the (0001) Ag6Al surface (space group R-3, no. 148) (slab thickness = 9.3 Å) was studied in r2SCAN+SOC, where its work function Φ equals 4.55 eV.
Within DFT-r2SCAN, the (100) Cu2GaNi3 surface (space group Cmmm, no. 65) (slab thickness = 5.5 Å) is found to have a surface formation energy of 2.04 J/m².
Within DFT-r2SCAN, S substituting for O (site 2 of 3) in HfTi3O8 (space group Immm) (1 in 32) (remark: doubtful) is found to have an energy of substitution of 4.57 eV.
Within BEEF-vdW, TaCr2 (space group I41/amd) is found to have a DOS near EF (about ±0.4 eV) of 1.071 states/eV per atom.
Hf_Nb (4-fold site) in Ba2Nb5O9 (space group P4/mmm, no. 123) (20% Hf doping) was studied in AM05, where its DOS near EF (about ±0.4 eV) equals 0.272 states/eV per atom.
Within SevenNet-0+D3(BJ) (machine-learned potential), Sc2Se3 (space group R-3m, no. 166) (remark: without LO-TO splitting) is found to have a highest Γ-point phonon frequency of 273 1/cm.
Within r2SCAN+SOC, V_Zr[0] in AlNb2Zr (space group P4/mmm, no. 123) (32-atom simulation cell) is found to have a DOS near EF (about ±0.4 eV) of 0.909 states/eV per atom.
Within mBEEF, the (100) Ca2MgPd2 surface (space group Immm, no. 71) (slab thickness = 4.3 Å) is found to have a DOS near EF (about ±0.2 eV) of 0.430 states/eV per atom.
Within DFT-HSE06, Al12Co (space group Im-3, no. 204) is found to have a DOS near EF (about ±0.4 eV) of 0.323 states/eV per atom.
Within r2SCAN+rVV10, the (100) surface of LaRuNiGa2 (space group P4/nmm) (6.5 Å film) (remark: doubtful) is found to have a DOS near EF (about ±0.2 eV) of 0.544 states/eV per atom.
Cu2LiSe4Ta (space group P-42m, no. 111) was studied in DFT-PBEsol, where its GH equals 12.59 GPa, its Young's modulus (Voigt–Reuss–Hill average) equals 31.93 GPa, its elastic tensor component C11 equals 72.43 GPa, its elastic tensor component C12 equals 13.36 GPa, its elastic tensor component C13 equals 4.68 GPa and its elastic tensor component C33 equals 33.39 GPa.
Pb substituting for Mg in Ca2MgCu2 (space group P-3m1) (1 in 6) was studied in DFT-HSE06, where its energy of substitution equals -0.18 eV.
Ge_Ga in Ga2InZr2 (space group P4/mbm, no. 127) (1-in-12 replacement) was studied in PET-MAD-S 1.6 (machine-learned potential), where its energy of substitution equals 0.00 eV.
Within DFT-PBEsol, the (101) Ba3O6Y2 surface (space group I4/mmm, no. 139) (slab thickness = 4.3 Å) is found to have a theoretical band gap Eg of 2.56 eV.
The (010) surface of La6SbTe3S2 (space group C2/m) (6.5 Å film) was studied in BEEF-vdW, where its DOS near EF (about ±0.2 eV) equals 0.831 states/eV per atom.
Within TM, Au5WZn2 (space group Fmmm, no. 69) is found to have a DOS near EF (about ±0.4 eV) of 0.460 states/eV per atom.
Within TM, Zr substituting for Co in hcp Co (space group P63/mmc) (1 in 36) (remark: doubtful: it includes the strain energy of another functional's geometry) is found to have an energy of substitution of 0.56 eV.
Within mTASK, TiTaO4 (space group P21/c) is found to have a largest atomic spin magnetic moment of 0.955 μ_B.
V_Ni[0] in HfMgNi4 (space group F-43m, no. 216) (24-atom simulation cell) was studied in mBEEF, where its DOS near EF (about ±0.4 eV) equals 0.733 states/eV per atom.
the (110) half-Heusler RuSbZr surface (slab thickness = 11.1 Å) was studied in DFT (LDA), where its DOS near EF (about ±0.2 eV) equals 0.982 states/eV per atom.
Within rVV10, a sheet of ScAgP2Se6 (space group P-31c) (4 layers) is found to have an energy of cleavage of 0.37 J/m².
Gd4InRh (space group F-43m, no. 216) was studied in MACE-MPA-0 (machine-learned potential), where its GH equals 27.55 GPa, its Young's modulus (Voigt–Reuss–Hill average) equals 71.52 GPa, its elastic tensor component C11 equals 94.54 GPa, its elastic tensor component C12 equals 41.22 GPa, its elastic tensor component C44 equals 28.16 GPa and its Poisson's ratio (Voigt–Reuss–Hill average) equals 0.298.
Within DFT-HSE06, CsRbTe3 (space group Cc) is found to have a theoretical largest gap near EF of 1.132 eV and a theoretical E_LUMO − E_HOMO of 1.132 eV.
Within DFT (LDA), F_O (site 2 of 3) in Cu2O5Sr3 (space group Immm, no. 71) (1-in-25 replacement) (remark: doubtful: it includes the strain energy of another functional's geometry) is found to have an energy of substitution of -1.61 eV.